Calculated properties

Calculations on NO3Y4 (Pm-3m, #221) with PBEsol yield a Voigt-Reuss-Hill Poisson ratio ν_VRH of 0.238, a polycrystalline longitudinal sound velocity of 7.008 km/s, an isotropic aggregate VS of 4.107 km/s and an elastic-constant Debye temperature TD of 567.5 K.

With HSE06+D3(BJ), we obtain for C12H10Cl2HgN2O4 (P-1, #2) (at 1 GPa) a calculated bandgap of 3.23 eV.

Calculations on CoNi6Si7 (P4/mmm, #123) (-1.5% biaxial strain in the (100) plane, other dimensions held) with PBEsol yield a DOS within ~0.4 eV of EF of 0.353 states/eV per atom, an energy relative to the unstrained structure of 6.801 meV/atom and a ⟨σ∥⟩ (tension positive) of -6.742 GPa.

With vdW-DF2, we obtain for PbPt3SbZn (P1, #1) (remark: doubtful: it includes the strain energy of another functional's geometry) a relative energy E_rel (reference: Amm2 ordering) of -5.143 meV/atom.